Simulation summary

Q: What does r2SCAN+rVV10 give for BL CrSbS₄ (remark: this method failed a lab check: work of separation)?
A: The work of adhesion is 0.271 J/m^2.